Computed values

Within spin-polarized r²SCAN+rVV10 on geometries relaxed without spin, (001)-oriented polar orthorhombic Hf0.5Zr0.5O2 (space group Pca2_1) between short-circuited oxygen-terminated RuO2(100) electrodes (8 cation planes thick, ordered alloy, rutile RuO2 strained to fit the film, abrupt single-domain model, polarization counted from cubic fluorite, with 1 O added for each outermost cation at its top interface) (remark: not checked against measurements; an energy is sensitive to spin) is found to have an energy difference between the two polarisation directions (upward minus downward) of -0.79 J m-2.
Within spin-polarized r²SCAN+rVV10 on geometries relaxed without spin, (001)-oriented polar orthorhombic Hf0.5Zr0.5O2 (space group Pca2_1) between short-circuited tantalum-terminated TaN(111) electrodes (8 cation planes thick, ordered alloy, rock-salt TaN strained to fit the film, abrupt single-domain model, polarization counted from cubic fluorite, with 1/2 O added for each outermost cation at its top interface) (remark: not checked against measurements; an electrode reconstructed) is found to have an energy difference between the two polarisation directions (upward minus downward) of 0.34 J m-2.